First-principles data

HISS gives a vacant O site near the interface of amorphous Al2O3 on bixbyite-phase In2O3(001) (1.9 Å into the a-Al2O3 from interface 1) (remark: one site in one model; one charge is only metastable; includes a wider rearrangement of the stack; a lower structure may be missing; the same calculation in HSE06 missed its lab check) a charge-transition level (+2/0) above the valence band edge of bixbyite In2O3 of 5.11 eV.